First-principles data

formula  space group  case  method  remark  result
1T-VSe2  P-3m1  +0.8% biaxial strain in the (0001) plane  r²SCAN+D3(BJ)+SOC  -  density of states N(E) averaged over approximately EF ± 0.2 eV 0.532 states/eV per atom; maximum local spin moment 1.340 μ_B; maximum absolute site-resolved orbital moment m_orb 0.026 μ_B
MgCo₅  P6̄2m, hexagonal  -  PBEsol  -  heat of formation 0.1 eV atom⁻¹
Ta₃Ge₄Si₂  C222, orthorhombic  -  r²SCAN  -  unit-cell parameter a 4.910 Å; length of lattice vector b 8.497 Å; cell parameter along the c axis 6.680 Å; density 10.60 g/cm³; average nearest-neighbor distance 2.602 Å
Ba₂Y₂Zn₃Ag₅  P1, triclinic  -  PBEsol  -  computed E_gap 0.0 eV
Hf4AlSnC2  P-6m2  -  HSE06  -  density of states N(E) averaged over approximately EF ± 0.2 eV 0.258 states/eV per atom
calcium gallate  Fd3̄m, cubic  -  PBEsol  -  me* 0.30 mₑ
Ti₅NbRh₂  P4̄m2, tetragonal  -  HSE06  -  density of states N(E) averaged over approximately EF ± 0.2 eV 0.900 states/eV per atom
MnVCo6Ga4  C2/m  -  r²SCAN  doubtful  density of states N(E) averaged over approximately EF ± 0.4 eV 0.498 states/eV per atom; spin polarization around the Fermi energy 13.31 %; maximum local spin moment 3.332 μ_B
BaZnGe  P6₃/mmc, hexagonal  (0001)-plane biaxial strain: +2.4%  PBEsol  without LO-TO splitting  top zone-centre optical mode 178 cm-1
Ti₂Sn₂O₇  C2/m, monoclinic  -  PBEsol  -  density 4.670 g/cm³; average nearest-neighbor distance 1.939 Å; unit-cell parameter a 5.498 Å; length of lattice vector b 8.515 Å; cell parameter along the c axis 6.826 Å; conventional unit-cell parameter β 97.90 degrees
BeCu₂GeSe₂S₂  C2, monoclinic  -  SOGGA  -  heat of formation -0.4 eV atom⁻¹
Cs₂MoOF₅  I4mm, tetragonal  -  HSE06  without LO-TO splitting  top zone-centre optical mode 990 cm-1
CaTlSbBr₂Cl₄  C2, monoclinic  +1.5% strain applied along the [001] axis  WC  -  computed minimum vertical band gap 3.077 eV
ordered Nb₄Mo₀.₅W₀.₅  P1̄, triclinic  -  rMS-RPBEl  -  density of states N(E) averaged over approximately EF ± 0.4 eV 1.110 states/eV per atom
Be₂SnGeAs₄  I4̄, tetragonal  under biaxial strain of +2% in the (001) plane, other dimensions fixed  mBEEF  -  computed E_gap 1.0 eV
Mg₃Zn₃S₂Se₄  Cm, monoclinic  -  HSE12s  -  computed minimum vertical band gap 3.194 eV
YSc₂GaN₄  Cmmm, orthorhombic  (001)-plane biaxial strain: -0.8%  rSCAN  -  computed minimum vertical band gap 0.833 eV
AgZnGaSe₃  Cm, monoclinic  -  PBEsol  -  compression modulus 61 GPa
Al3AsSb2  P3m1  -1.6% biaxial strain in the (0001) plane  WC  -  computed E_gap 0.4 eV
TiIr₂Sn  I4/mmm, tetragonal  -  r²SCAN+SOC  -  volume 16 Å3/atom
chromium tetraboride  Immm, orthorhombic  -0.8% strain applied along the [100] axis  MACE-MPA-0 (machine-learned potential)  without LO-TO splitting  top zone-centre optical mode 878 cm-1
TiSiC2  P3m1  -3% uniaxial strain along [0001], other dimensions held  OFR2  -  elastic strain energy 7.890 meV/atom; uniaxial stress (tension positive) -6.497 GPa
L11 PdPt  R3̄m, rhombohedral  -  r²SCAN+D3(BJ)-ATM  -  volume 15 Å3/atom
BaMgCu  P6̄m2, hexagonal  -  SG4  -  volume 29 Å3/atom
YHf₂N₃  P3̄m1, trigonal  +2% strain applied along the [0001] axis  HSE06  -  density of states N(E) averaged over approximately EF ± 0.2 eV 0.215 states/eV per atom; elastic strain energy 6.226 meV/atom; uniaxial stress (tension positive) 8.084 GPa
MgZrZnSn  Pmmm, orthorhombic  -  r²SCAN  -  bulk resistivity at room temperature 11 μΩ·cm
YNbSn  P4/nmm, tetragonal  -  PBEsol  -  density of states N(E) averaged over approximately EF ± 0.2 eV 1.094 states/eV per atom; unscreened plasma energy averaged over polarisation directions 3.262 eV; ħω_p,ab 3.378 eV; unscreened plasma frequency along c 3.016 eV; direction-averaged ρλ 12.30 10⁻¹⁶ Ω m²; ρλ figure of merit for basal-plane transport 12.14 10⁻¹⁶ Ω m²
LiLaS₂  R3m, rhombohedral  -  WC  -  direction-averaged hole mass mh (harmonic mean) 0.849 mₑ
InAl₄P₃As₂  I4̄m2, tetragonal  -  HSE06  -  elastic stiffness coefficient c33 118.9 GPa; elastic stiffness coefficient c44 55.70 GPa; Poisson's ratio from the Hill-averaged bulk and shear moduli 0.269; estimated Vickers hardness (empirical correlation) 6.648 GPa; polycrystalline longitudinal sound velocity 6.352 km/s; shear sound speed (polycrystalline) 3.572 km/s
HfPt₂  Cmcm, orthorhombic  -  AM05  -  density of states N(E) averaged over approximately EF ± 0.2 eV 0.643 states/eV per atom
HfNbCr4  F-43m  +1.5% biaxial strain in the (110) plane  r²SCAN  without LO-TO splitting  top zone-centre optical mode 376 cm-1
YAlSe₃  R3m, rhombohedral  with the lattice vectors of BiAlSe₃  DD-RSH-CAM  -  computed E_gap 2.4 eV